[r2SCAN+U] CuPdPuO6 (P-1): n(Pu 5f) per atom summed over filled states = 4.8, centroid of the occupied Pu 5f PDOS (E_VBM = 0) = -2.07 eV, n(O 2p) per atom summed over filled states = 4.6, centroid of the occupied O 2p PDOS (E_VBM = 0) = -3.46 eV
[DFT-r2SCAN] triclinic HgAuO2 (P-1, No. 2): energy separation ΔE to the next valence band = 0.50 eV
[DFT-r2SCAN] RbPdH (Cmcm): density-of-states mass of conduction electrons = 0.95 m_e, 300 K effective density of conduction-band states N_C = 2.3e+19 cm⁻³, splitting between the lowest and second-lowest conduction bands = 2.24 eV, effective hole mass = 1.7 m_e, DOS effective mass m*_DOS (holes) = 14 m_e, effective density of states at the valence band edge at 300 K = 1.3e+21 cm⁻³
[DFT-r2SCAN] hexagonal InTaSe2 (P-6m2, No. 187): ΔH_f = -0.72 eV/atom
[r2SCAN+rVV10] monoclinic AgSn2BrCl4 (C2/m, No. 12): m_h* at 22° from [101] = 0.73 m_e, hole effective mass along b = 0.84 m_e, m_h* at 3° from [10−1] = 1.4 m_e
[DFT-r2SCAN] tetragonal BaCoIrGe2 (I-4m2, No. 119): N(E_F) with SOC = 0.26 per eV per atom
[r2SCAN+rVV10] monoclinic C5H6N4O3 (P21/c, No. 14): average Bader charge of C = 1.09 e, average Bader charge of H = 0.31 e, average Bader charge of O = -1.01 e, average Bader charge of N = -1.07 e
[DFT-r2SCAN] LaPtZnGe2 (I-4m2): real part ε_1 of the complex permittivity for 633 nm light = 2.0, ε_2 at 633 nm = 18
[r2SCAN+rVV10 shifted to the HSE06 gap] monoclinic RbHg5Br11 (C2/m, No. 12): photon energy at which the direct absorption coefficient reaches 1 μm⁻¹ = 3.52 eV, calculated absorption onset energy minus bandgap = 0.32 eV, photon energy at which the direct absorption coefficient reaches 10 μm⁻¹ = 4.14 eV, 589 nm absorption coefficient due to k-conserving transitions = 0.00 per μm, ideal PCE at 0.5 μm absorber thickness (direct transitions only) = 1.3 %
[DFT-r2SCAN] hexagonal ScCo6Ge6 (P-62m, No. 189): n(Ge 4p) per atom summed over filled states = 2.9, occupied Ge 4p band center relative to the Fermi level = -4.31 eV
[DFT-r2SCAN] YMg9Cu2 (I41/amd): CIELAB lightness L* = 87, CIE a* = 3, CIELAB b* (+ yellow, − blue) = -2, metric chroma C*_ab = 4
[DFT-r2SCAN] Ti3Mn (P4/mmm): real part ε_1 of the complex permittivity for 633 nm light = 9.3, ε_2 at 633 nm = 23
[DFT-r2SCAN] hexagonal AmCd3P3 (P63/mmc, No. 194): largest spin magnetic moment in an atom-centered sphere = 6.11 μB, average spin splitting within 1 eV below the valence band maximum = 0.004 eV, avg. spin splitting (CBM to CBM + 1 eV) = 0.004 eV, maximum spin polarisation of the current = 0.0 %, energy change from the most favourable altermagnetic order to the most favourable competing order = 0.0 meV per magnetic atom
[r2SCAN+SOC] monoclinic C4H7O3N (Pc, No. 7): spin splitting ΔE_VB = 1 meV, spin splitting of the conduction band = 0.00 meV
[r2SCAN shifted to the HSE06 gap] orthorhombic Rb2KNaO2 (Ibam, No. 72): static refractive index n(0) = 1.74, high-frequency dielectric constant = 3.03, n(589 nm) = 1.79, long-wavelength birefringence = 0.031, Δn at 589 nm = 0.039, Abbe number = 19
[DFT-r2SCAN] tetragonal ScNi4P2 (P42/mnm, No. 136): volume-specific absorption cross-section σ_abs/V of a small sphere in H₂O (400–700 nm) = 20 μm²/μm³, volume-specific absorption cross-section σ_abs/V of a small sphere in H₂O (700–1350 nm) = 6.0 μm²/μm³
[r2SCAN+U+rVV10] monoclinic (NH4)2Fe3(P2O7)2·2H2O (P21/c, No. 14): effective density of states at the valence band edge at 300 K = 1.6e+21 cm⁻³, valence-band separation E_v1 − E_v2 within the VBM spin channel = 0.02 eV
[DFT-r2SCAN] MoO2-type TcO2: shear modulus G = 102 GPa, tensile modulus = 263 GPa, ν = 0.29, crystallographic density D_x = 6.67 g/cc, bulk modulus of elasticity = 198 GPa, A_U = 2.7; vs experiment: density = 6.9 g/cm³
[DFT-r2SCAN] orthorhombic MoCo2Ru (Pmm2, No. 25): Mo-site V_zz = 2.24 ×10²¹ V/m², quadrupole asymmetry parameter for molybdenum = 0.90, absolute value of the nuclear quadrupole coupling constant of molybdenum = 1.19 MHz, highest NQR transition frequency for Mo = 0.320 MHz, Ru-site V_zz = 0.94 ×10²¹ V/m², quadrupole asymmetry parameter for ruthenium = 0.99
[DFT-r2SCAN] rhombohedral LaAl3Ge3 (R-3, No. 148): n(La 5d) per atom summed over filled states = 1.9, occupied La 5d band center relative to the Fermi level = -2.91 eV, n(La 4f) per atom summed over filled states = 0.2, occupied La 4f band center relative to the Fermi level = -1.52 eV, n(Al 3p) per atom summed over filled states = 1.8, occupied Al 3p band center relative to the Fermi level = -4.42 eV
[DFT-r2SCAN] triclinic Ca2Ru7O18 (P-1, No. 2): bulk-to-shear modulus ratio = 2.20, P-wave velocity V_P = 5.93 km s⁻¹, v_t = 3.16 km s⁻¹, average speed of sound = 3.53 km s⁻¹, T_D = 465 K, minimum lattice thermal conductivity = 1.3 W m-1 K-1
[DFT-r2SCAN] rhombohedral LiTaF6 (R-3, No. 148): mean atoms-in-molecules (AIM) basin volume for Li = 2.9 Å^3, mean atoms-in-molecules (AIM) basin volume for Ta = 8.6 Å^3, mean atoms-in-molecules (AIM) basin volume for F = 15.5 Å^3
[DFT-r2SCAN] ternary skutterudite Rh2Ge3S3 (R-3): average Bader charge of Rh = -0.10 e, average Bader charge of Ge = 0.77 e, average Bader charge of S = -0.70 e
[DFT-r2SCAN] monoclinic Y2Cu3Ga2 (C2/m, No. 12): mean atomic volume = 17.8 Å³ per atom
[DFT-r2SCAN] tetragonal ZrTi2Fe3 (P4/mmm, No. 123): net spin moment = 0.35 Bohr magnetons per atom
[DFT-HSE06] rhombohedral RbNaIn2Br6 (R3, No. 146): calculated smallest valence-to-conduction band separation at the same k-point = 2.37 eV, calculated band gap including spin-orbit coupling = 2.09 eV
[DFT-r2SCAN] rhombohedral TiTa3Fe8 (R3m, No. 160): logarithmic derivative of the magnetic moment with respect to volume = 1.32, bulk modulus of elasticity = 182 GPa
[DFT-r2SCAN] monoclinic Ca3Pd4In2 (C2/m, No. 12): first-neighbor distance r(Pd–In) = 2.68 Å, first-neighbor distance r(Ca–Pd) = 2.96 Å
[DFT-r2SCAN] ErNi5Si3 (Pnma): mean atoms-in-molecules (AIM) basin volume for Er = 14.1 Å^3, mean atoms-in-molecules (AIM) basin volume for Ni = 12.4 Å^3, mean atoms-in-molecules (AIM) basin volume for Si = 12.6 Å^3
[DFT-r2SCAN] Sc6RhZn5 (Cmmm): resistivity–mean free path product along the worst axis = 20.0 ×10⁻¹⁶ Ω m²
[DFT-r2SCAN] SrNi2BiSb (P21/m): mean atoms-in-molecules (AIM) basin volume for Sr = 18.9 Å^3, mean atoms-in-molecules (AIM) basin volume for Ni = 16.9 Å^3, mean atoms-in-molecules (AIM) basin volume for Bi = 27.6 Å^3, mean atoms-in-molecules (AIM) basin volume for Sb = 28.0 Å^3
[DFT-r2SCAN] rhombohedral FePd2Au (R3m, No. 160): ΔH_f = -0.09 eV/atom